Computed values

r2SCAN predicts that the Li(i)–C(O) center in α-quartz silicon(IV) oxide (P3221, No. 154) (μ_tot(q = +3) = 0 μB, μ_tot(q = +2) = 1 μB) (remark: the same atoms are lower as another defect; one charge is never the lowest (negative U); the pair isn't bound at some charges; an unsure charge correction; such energies were too low in their lab check) has a vertical emission energy for radiative electron capture at charge state +3 of 4.58 eV and a vertical photoionization energy for hole emission from charge state +3 of 2.02 eV.
r²SCAN+rVV10 on r²SCAN geometries gives one impact of a neutral 50 eV Kr atom on bare monoclinic HfO2(-111) (incident along the normal, aimed at a point 0.1 Å from the highest Hf atom, on a line that passes 1.69 Å from O at the top and 0.10 Å from Hf 0.9 Å below the top, slab at 0 K, at the moment of the greatest force on the projectile) (remark: not checked against measurements; one trajectory, not a mean) a potential energy referenced to the undisturbed surface and a distant projectile of 35.48 eV.
r²SCAN with semicore states predicts that an O atom (bonded to 3 In and 1 Zn at 1.96 to 2.21 Å) in a-InZnO (In:Zn = 2:1) (defect-free, melt-quenched sample 4) (remark: such values missed their lab check; a learned potential made the glass) has a ¹⁷O quadrupolar coupling constant C_Q of 1.73 MHz.
DD-r²SCAN gives the V(N)–Be(Al) center in aluminium nitride (μ_tot(q = +2) = 0 μB, μ_tot(q = +1) = 1 μB) a generalised configuration coordinate offset ΔQ between the +2 and +1 charge states of 2.96 amu^½ Å and a maximum atomic displacement between charge states +2 and +1 of 0.38 Å.
r2SCAN predicts that the Fe(i)–C(Si) center in elemental silicon (net spin moment: 3 μB for charge +1, 2 μB for charge 0, metastable defect configuration for charge +1) (remark: the pair isn't bound at some charges; such values missed their lab check) has a photoluminescence linewidth at 0 K for recombination of a conduction-band electron with the defect in charge state +1 of 0.12 eV.
ωB97M-V/SMD//B3LYP-D4 gives the aqueous cleavage of the Si-Sb bond of SiH2(OH)-SbH2 (a cluster model of antimony-doped silicon) by acid hydrolysis with H3O⁺ (associative pathway, 3 additional explicit waters, etchant concentration 1 mol/L) (remark: this method missed its lab check; the change with temperature is unreliable; probably too high, as the hydronium must stay beside the bond) a largest free energy barrier at 80 °C measured from the reactants or any preceding minimum of 121.4 kJ mol⁻¹, a log₁₀(k_TST/s⁻¹) per bond (80 °C, [etchant] = 1 M) of -5.1, a largest free energy barrier at 160 °C measured from the reactants or any preceding minimum of 136.7 kJ mol⁻¹ and a log₁₀(k_TST/s⁻¹) per bond (160 °C, [etchant] = 1 M) of -3.5.
PBEsol on rescaled r²SCAN geometries gives a freestanding (111) thin film (t = 1.19 nm) of cubic metallic silver (Fm-3m, No. 225) (5 atomic layers thick, top surface covered by an ordered fluorine overlayer at 6.9 atoms nm⁻², T = 300 K, current ∥ [10-1]) (remark: not checked against measurements) a ballistic Landauer conductance per unit width at μ − EF = -0.2 eV of 10.1 G₀/nm, a ballistic Landauer conductance per unit width at μ − EF = -0.1 eV of 9.81 G₀/nm, a ballistic Landauer conductance per unit width at μ − EF = +0.1 eV of 9.51 G₀/nm and a ballistic Landauer conductance per unit width at μ − EF = +0.2 eV of 9.88 G₀/nm.
harmonic transition-state theory on r²SCAN+rVV10//rev-vdW-DF2 predicts that N2O* → N2* + O* on Ru(0001) precovered with 1.3 cod nm⁻² (1.59 nm² cell, cod: 1,5-cyclooctadiene) (remark: the same calculation in rev-vdW-DF2 missed its lab check on clean surfaces' barriers) has a log₁₀ of the forward rate constant kf (s⁻¹) at 200 °C of 11.7, a log₁₀ of the forward rate constant kf (s⁻¹) at 300 °C of 12.0, a log₁₀ of the forward rate constant kf (s⁻¹) at 400 °C of 12.2, a 300 °C reverse rate constant per site at unit coverages, log10(k/s⁻¹) of -13.3 and a decadic logarithm of the reactive sticking coefficient at 300 °C in the absence of blocking by the layer of 0.0.
HSE06 predicts that La on Al's site next to a vacancy of O in alpha-Al2O3 (R-3c) (net spin 1 μB at charge -1 and 0 μB at charge -2) (remark: the spin is unsure; such values missed their lab check) has a Franck–Condon relaxation energy in charge state -1 after a vertical transition from charge state -2 of 1.17 eV, a SHR in charge state -1, from the geometry of charge state -2 of 19, a 1D effective phonon energy ħΩ, charge -1, -1/-2 CCD of 50 meV, a Franck–Condon relaxation energy in charge state -2 after a vertical transition from charge state -1 of 1.11 eV, a SHR in charge state -2, from the geometry of charge state -1 of 19 and a 1D effective phonon energy ħΩ, charge -2, -1/-2 CCD of 47 meV.
HISS gives Cd on Ga's site next to Cd on Ga's site in wurtzite GaN (P63mc) (net spin 2 μB at charge 0 and 1 μB at charge -1) a generalised configuration coordinate offset ΔQ between the 0 and -1 charge states of 1.88 amu^½ Å and a maximum atomic displacement between charge states 0 and -1 of 0.11 Å.
r²SCAN+rVV10 predicts that O-deficient orthorhombic Pca2_1 Hf0.5Zr0.5O2 with uncompensated vacancies on 1.56% of the O sites ((111) epitaxial film, biaxial strain of 0%, alloy modelled by one Hf16Zr16O63 SQS, spatially uniform switching where the spacer layers turn polar and the polar layers turn into spacers) has a volume per cation at the transition state of 33.50 Å^3 and a calculated electronic band gap (at the transition state) of 1.66 eV.
LAK with a full core hole on r²SCAN geometries gives an O atom (of a hydroxyl; neighbours Ga at 2.04 Å (which has 5 O), Zn at 2.19 Å (5 O), In at 2.21 Å (7 O); H at 0.974 Å; 0.97 Å from the defect) at interstitial H (charge +1; as a hydroxyl; nearest metals Zn at 2.3 Å, Ga at 2.4 Å, In at 2.6 Å, Ga at 3.0 Å and In at 3.0 Å) in non-crystalline In–Ga–Zn oxide with [In]:[Ga]:[Zn] = 3:2:1 (1 eV broadening, energies calibrated against the measured ZnO peak) (remark: such values missed their lab check; a learned potential made the glass) an onset energy of the oxygen K-edge NEXAFS spectrum at the 0.25 Mb level of 533.74 eV, an O K-edge XAS intensity-weighted average energy (IWAE, 528–548 eV) of 539.59 eV, a location of the 1st of 2 maxima in the O K-edge absorption cross-section of 536.2 eV and an energy of the 2nd of 2 peaks in the O K-edge XANES of 542.2 eV.
rev-vdW-DF2 predicts that the band of the C-O stretch of CO bonded to Ni (one mode per cell) at the reacting site after the step Ni(CO)4 → Ni(CO)3* + CO* on uncovered (111) face of rhodium (in-plane cell area of 1.0 nm²) (remark: such values missed their lab check in r2SCAN+rVV10; the product may have lower forms) has a harmonic frequency of 2087 cm-1.
PBEsol ΔSCF on r²SCAN geometries predicts that the Y(Hf)–Al(Zr) center in ordered Hf0.5Zr0.5O2 (Pc, No. 7) (polar orthorhombic phase, Hf and Zr in alternate (001) planes, charge 0, atom: Y with 8 O at 2.18 to 3.01 Å, part of the defect) (remark: such values missed their lab check, which had only other elements) has a ΔEB(Y 3d) relative to Y_Hf (q = -1) of 0.33 eV.
PBEsol on HSE06 geometries predicts that the V(O)–Si(Zr) center in baddeleyite (zirconium(IV) oxide) (charge -1, spin 1/2, on the O site with 3 Zr at a mean 2.09 Å, about C1 symmetry, nucleus: Zr with 6 O at 2.03 to 2.20 Å, 3.45 Å from the atom with the most spin) (remark: the isotropic part lacks core polarization) has a Zr-91 spin-dipolar hyperfine constant A_dip (A∥ = A_iso + 2A_dip) of -2.32 MHz.